First-principles data

Q: What does r2SCAN give for Bi substituting for Se (site 2 of 5) in Hf4S3Se5 in Pm (1 in 10) (remark: doubtful)?
A: The M_tot per cell is 0.111 μ_B and the maximum spin magnetic moment on a single atom is 0.035 μ_B.

Q: What does PBEsol give for F_i× in PrC3O6H3 in R3m (26-atom cell)?
A: The M_tot per cell is 3 μ_B and the maximum spin magnetic moment on a single atom is 1.530 μ_B.

Q: What does LDA give for a neutral Zr vacancy (site 3 of 3) in HfZr3O8 in Cm (36-atom cell)?
A: The M_tot per cell is 1.999 μ_B and the maximum spin magnetic moment on a single atom is 0.519 μ_B.

Q: What does HISS give for Hf_Ti (next to 4 Pt, 4 Ti and 4 Zn) in Ti3Pt2Zn in Pmma (1 in 12) (remark: doubtful)?
A: The M_tot per cell is 9.432 μ_B and the maximum spin magnetic moment on a single atom is 0.934 μ_B.

Task: estimate the r2SCAN result for Pt_Nb in Ba3SrNb2O9 in P-3m1 (1 in 4).
Answer: M_tot per cell 1 μ_B and maximum spin magnetic moment on a single atom 0.406 μ_B

Task: estimate the BLYP result for a neutral Al interstitial in In2Al4P5Sb in P3m1 (36-atom cell) (remark: doubtful).
Answer: M_tot per cell 0.002 μ_B and maximum spin magnetic moment on a single atom 0.000 μ_B

Task: estimate the MS1 result for Ag_Cu× (site 2 of 2) in AgCu2BiF8 in I-4 (24-atom cell) (remark: doubtful: the run may have ended in a false, metastable or unconverged electronic or spin state).
Answer: M_tot per cell 2.017 μ_B and maximum spin magnetic moment on a single atom 0.771 μ_B

Task: estimate the PBEsol+SOC result for N substituting for O in K3FeO2 in P41212 (1 in 8).
Answer: M_tot per cell 9.032 μ_B, maximum spin magnetic moment on a single atom 2.741 μ_B and maximum on-site orbital magnetic moment (absolute value) 0.030 μ_B